Simulation summary

Within DD-PBE0 on HSE06 geometries, substitutional Tc on the Hf site in m-HfO₂ (charge +2, spin 1/2, about C1 symmetry, nucleus: O with 1 Tc at 1.99 Å and 3 Hf at 2.21 to 2.33 Å, 1.99 Å from the atom with the most spin) is found to have a ¹⁷O isotropic hyperfine coupling constant of -0.94 MHz, a ¹⁷O anisotropic HFCC A_aniso (A∥ = A_iso + 2A_aniso) of -6.30 MHz, a quadrupolar coupling constant χ of oxygen-17 of -5.03 MHz and a Voronoi spin population of the atom of 0.022 electrons.
Within r²SCAN on HSE06 geometries, the Li-vacancy pair (Li_Mg–Va_O) in MgO in Fm3̄m, #225 (charge 0, spin 1/2, about C4v symmetry, nucleus: O with 6 Mg at 2.09 to 2.13 Å, 2.09 Å from the atom with the most spin, mean of 4 alike) (remark: in a test radical the isotropic part was over 25% off the all-electron value) is found to have a ¹⁷O isotropic hyperfine coupling constant of -19.2 MHz and a ¹⁷O anisotropic HFCC A_aniso (A∥ = A_iso + 2A_aniso) of -3.69 MHz.
Within r²SCAN on HSE06 geometries, the N-Ti pair (N_O–Ti_Hf) in ordered Hf₀.₅Zr₀.₅O₂ in Pc, #7 (polar orthorhombic phase, Hf and Zr in alternate (001) planes, charge 0, spin 1/2, on the O site with 2 Hf and 1 Zr at a mean 2.11 Å, about C1 symmetry, nucleus: O with 1 Hf at 2.05 Å, 1 Ti at 2.07 Å and 1 Zr at 2.16 Å, 2.62 Å from the atom with the most spin) (remark: this charge is never the stable one; in a test radical the isotropic part was over 25% off the all-electron value) is found to have a ¹⁷O isotropic hyperfine coupling constant of -11.3 MHz and a ¹⁷O anisotropic HFCC A_aniso (A∥ = A_iso + 2A_aniso) of -7.50 MHz.
Within HSE06, the Y-vacancy pair (Y_Al–Va_Al) in alpha-Al₂O₃ in R3̄c, #167 (charge 0, spin 1/2, about C1 symmetry, nucleus: O with 3 Al at 1.87 to 1.98 Å, with the most spin) (remark: a lower, rearranged state exists) is found to have a ¹⁷O isotropic hyperfine coupling constant of -54.5 MHz, a ¹⁷O anisotropic HFCC A_aniso (A∥ = A_iso + 2A_aniso) of -125 MHz, a quadrupolar coupling constant χ of oxygen-17 of -13.2 MHz, an electric field gradient asymmetry parameter of 0.21, a Voronoi spin population of the atom of 0.810 electrons and a s contribution to the site's PAW-sphere spin magnetisation of 0.013 electrons.